| crystal | space group | functional | remark | heat of formation [eV atom⁻¹] |
|---|---|---|---|---|
| CuSnSb | #156 | r2SCAN-L | - | 0.1 |
| CuCoC4N4Se4 | I-4 | HSE06 | doubtful: it includes the strain energy of another functional's geometry | 0.3 |
| Ca2AuP | Cmcm | PET-MAD-S 1.6 (machine-learned potential) | - | -1.0 |
| MgSc2O4 | Cmce | HSE06 | - | -3.3 |
| V3Mo3Sb2 | R32 | HSE06 | doubtful: it includes the strain energy of another functional's geometry | -0.2 |
| Hf3PtS6Se2 | #12 | vdW-DF | doubtful: it includes the strain energy of another functional's geometry | -1.3 |
| TiRuNiSi3 | #160 | PBEsol | - | -0.5 |
| FeSn2TaO8 | #71 | HSE06 | not the ground state | -2.0 |
| Pt4Ge | #2 | HSE06 | doubtful: it includes the strain energy of another functional's geometry | -0.3 |
| Ba4SnCl10 | #87 | PBEsol | - | -2.3 |
| Pt2Ni2AgRu3 | #107 | AM05 | doubtful: it includes the strain energy of another functional's geometry | 0.2 |
| Cu2TeSe6 | #162 | r2SCAN | - | 0.0 |